First-principles data

Compound & Space group & System & Method & Remark & Result \\
\hline
hydroxyl-covered hexagonal La2O3(0001) bearing 10.0 OH groups per square nanometer & - & surface O atom (bonded to H and 2 La, and to Zr of the adsorbate; 0.2 Å above the adsorbate-free surface's top heavy atom) beside the adsorbed product of the step O-Zr(NEtMe)3* + H2O → O-Zr(NEtMe)2(OH)* + HNEtMe (earlier: Zr(NEtMe)4 binds at O-H and loses NEtMe as HNEtMe), adsorbed at an areal density of 0.83/nm² & r2SCAN on r2SCAN+rVV10 geometries & one of several forms of this termination; the surface is metastable, as it has a lower form; the product may have lower forms & ground-state q_Bader(O) -1.36 e \\
cubic yttria & Ia-3 & Hf_Y-v_Y, charge -2, on the Y site with 6 O at 2.28 Å and the Y site with 6 O at 2.25 to 2.33 Å, atom: O with 3 Y at 2.13 to 2.24 Å, 2.6 Å from the defect & r²SCAN & - & O Bader charge q (ground state) -1.42 e; O Bader charge variation ΔQ with respect to the perfect lattice 0.05 e \\